| Compound | Method | Result |
|---|---|---|
| cubic VH2(110) covered by orthorhombic CrB4(100) | r2SCAN+rVV10 | work of separation W_sep 3.80 J/m²; smallest cross-interface atomic separation 1.53 Å; contact potential difference Φ(film) − Φ(substrate) 1.59 eV |
| orthorhombic ScGe(001) covered by tetragonal TiGa3(112) | r2SCAN+rVV10 | work of separation W_sep 1.92 J/m²; smallest cross-interface atomic separation 2.54 Å; contact potential difference Φ(film) − Φ(substrate) 0.41 eV |
| cubic CeO2(110) covered by tetragonal CuGaSe2(110) | r2SCAN+rVV10 | work of separation W_sep 1.26 J/m²; smallest cross-interface atomic separation 1.85 Å; interface dipole potential step ΔV 1.68 eV |
| C2/m Ga2O3(100) on F-43m TiNiSn(100) | r2SCAN+rVV10 | work of separation W_sep 0.83 J/m²; smallest cross-interface atomic separation 1.95 Å; interface dipole potential step ΔV 0.21 eV |